Computed values

At the r2SCAN meta-GGA level, HfMo6Nb5 [P4/mmm] shows a ρ(300 K) for 8 nm × 8 nm wire from r2SCAN of 24.2 uOhm cm.

At the r2SCAN meta-GGA level, CaScAlSi2 [Pnma] shows a ρ(300 K) for 8 nm × 8 nm wire from r2SCAN of 57.4 uOhm cm.

According to r2SCAN meta-GGA, B4V3 [P-4m2] has a ρ(300 K) for 8 nm × 8 nm wire from r2SCAN of 24.5 uOhm cm.

At the r2SCAN meta-GGA level, HfTaC2 [R-3m] shows a ρ(300 K) for 8 nm × 8 nm wire from r2SCAN of 29.8 uOhm cm.

According to r2SCAN meta-GGA, CoGe3Th [I4mm] has a ρ(300 K) for 8 nm × 8 nm wire from r2SCAN of 32.1 uOhm cm.

According to r2SCAN meta-GGA, Li2PdAs [F-43m] has a ρ(300 K) for 8 nm × 8 nm wire from r2SCAN of 39.1 uOhm cm.